Compound, Symmetry, Case, Functional, Remark, Result
monoclinic HfO2, "P2_1/c, monoclinic", "pair made of the H interstitial and In replacing Hf, ground-state structure at each charge state q", DFT (r2SCAN), the pair may not be bound; not checked against measurements, "lowest principal elastic dipole moment at charge -2 and E_F = E_v (positive sign: defect expands the lattice) 2.8 eV; middle eigenvalue of the elastic dipole tensor, charge state -2, E_F at the valence band maximum (positive for lattice expansion) 8.4 eV; largest principal value of the elastic dipole tensor in charge state -2 with the Fermi level at the VBM (positive for lattice expansion) 18.2 eV"
amorphous InGaO_x (In/Ga = 1/2), -, "O atom (neighbours Ga at 1.77 Å (which has 4 O), In at 2.13 Å (4 O), In at 2.14 Å (6 O); 2.95 Å from the defect) at an O vacancy (charge 0; the missing O was bonded to 3 Ga; nearest metals Ga at 1.5 Å, In at 2.2 Å, Ga at 2.8 Å, Ga at 2.9 Å and Ga at 3.4 Å)", HSE06 on r²SCAN geometries, such values missed their lab check; a learned potential made the glass, NQCC C_Q for ¹⁷O 4.61 MHz; asymmetry parameter η of the electric field gradient tensor 0.69
"BaO:Mg (rock salt, 2 Mg_Ba in 16 f.u.)", -, "one special quasirandom structure, relaxed to σ = 0, space group Cm, pseudocubic a ≤ b ≤ c, single-domain, T = 0 K, constant strain", DFT-LDA, "not checked against measurements; the cell is polar, so this may be a frozen ferroelectric's response", "b-axis relative permittivity between −1 and +1 MV/cm 31.0; induced polarization along b at 1 MV/cm (stiffer sense) 2.61 μC/cm2; stored energy density ∫E dP from 0 to 1 MV/cm along b, on the stiffer side of the P–E curve 1.29 J/cm³; induced dipole moment per unit volume at 1 MV/cm along the dielectrically softer sense of b 2.70 μC/cm2; ESD at 1 MV/cm along b (softer bias polarity) 1.35 J/cm³"
β-N4Si3, "P6_3/m, hexagonal", "pair made of a N monovacancy and Hf replacing Si, charge 0, spin 1/2, on the N site with 3 Si at a mean 1.73 Å, about Cs symmetry, nucleus: Si with 3 N at 1.75 Å, 2.76 Å from the atom with the most spin", PBEsol on HSE06 geometries, the isotropic part lacks core polarization, Si-29 contact hyperfine constant -328 MHz; b(²⁹Si) (A∥ = a + 2b) -20.2 MHz
a-InGaZnO4 (cooling rate 3 K/ps), -, "O atom (bonded to 3 Ga; 3.29 Å from the defect) at an O vacancy with one H 3.6 Å away (charge -1; as H on metal; the missing O was bonded to 2 In and 1 Zn; the metals nearest to the vacant site are Zn at 1.4 Å, Ga at 1.5 Å, In at 2.4 Å, Zn at 2.9 Å and Zn at 3.5 Å)", DFT (r2SCAN), "not checked against measurements; a learned potential made the glass; metals trap two of the electrons, and in HSE06 such forms are almost never as stable as charge +1; without the cell's charged background, about 0.2 eV higher per unit of positive charge; with the core hole its sign may differ", "initial-state ΔBE(O 1s) vs. the O mean in the defect-free film 0.52 eV; O 1s BE shift (initial state only, same atom, defective minus pristine) 0.18 eV"
tetragonal Hf0.5Zr0.5O2 (P42/nmc) whose cation sites are 6.25% Gd and 3.12% Si and whose O sites are 1.56% vacant for charge compensation, -, "fully relaxed, single Zr15Hf14Gd2SiO63 SQS", r²SCAN+rVV10, this method missed its lab check, average low-frequency dielectric constant at constant strain 34.8; smallest principal value of ε_r^S (static) 20.5; intermediate principal value of the clamped static dielectric tensor 40.6; largest principal static ε_r at constant strain 43.2
amorphous SiO2 with 4.1 OH per nm², -, "band of the bend of OH bonded to Si (mixed with the Si-O stretch of OH bonded to Si; 3 modes per cell) at the reacting site after the step O-H* + O-HfBr3* → (O)2HfBr2* + HBr (earlier: HfBr4 binds at O-H and loses Br as HBr), 1.5 nm² cell", rev-vdW-DF2, "such values missed their lab check in r2SCAN+rVV10; one small patch, and a learned potential made the glass; the product may have lower forms; less sure, as it couples to atoms that were held", intensity-weighted average harmonic wavenumber 869 cm⁻¹
bare (-111) surface of monoclinic ZrO2, -, "C atom (in C4H9S; bonded to 2 H, C and S) of reacted BuSH (split into C4H9S (on Zr) and H (on O)), surface coverage 0.75 nm⁻²", r²SCAN on r²SCAN+rVV10 geometries, other products may be lower, "Q_Bader of C (ground state) -0.04 e; net Bader charge of the core-ionized carbon atom, core-hole charge included -1.07 e; number of electrons gained by the adsorbate on core-hole formation from Bader analysis, which overestimates the charge transfer 0.22"